compound	space group	system	functional	remark	result
Ge₂SiC	Cm	(010) slab, 4.7 Å film	PBEsol	-	mean distance to the nearest neighbour 2.000 Å; distance between the film's outermost nuclei 3.937 Å; shortest distance between two atoms 1.407 Å
CuAu-ordered InGaSb₂	-	-	PBE+D3(BJ)	doubtful: it includes the strain energy of another functional's geometry	energy of mixing from InSb and GaSb in the F-43m structure 15.09 meV/atom